Calculated properties

According to PBEsol, Ta4VN5 (P-6m2) has an enthalpy of formation of -1.33 eV/atom. According to PBE, Sr2HfZrO6 (No. 123) (remark: doubtful: it includes the strain energy of another functional's geometry) has an enthalpy of formation of -3.27 eV/atom. According to PET-OMAD-S+D3(BJ) (machine-learned potential), Ge5SiN8 (No. 166) has an enthalpy of formation of -0.44 eV/atom. At the MACE-MPA-0 (machine-learned potential) level, ZnFe2Se4 (No. 227) shows an enthalpy of formation of -0.34 eV/atom. According to PBE, Ta2Mo4CN5 (No. 156) has an enthalpy of formation of -0.51 eV/atom. According to PBE, RuCoNi3Al5 (No. 38) has an enthalpy of formation of -0.66 eV/atom. At the r²SCAN level, Nb2Ge (No. 164) (remark: doubtful: it includes the strain energy of another functional's geometry) shows an enthalpy of formation of -0.03 eV/atom. According to PET-OMat-S (machine-learned potential), CrNbN2 (R-3m) has an enthalpy of formation of -0.69 eV/atom.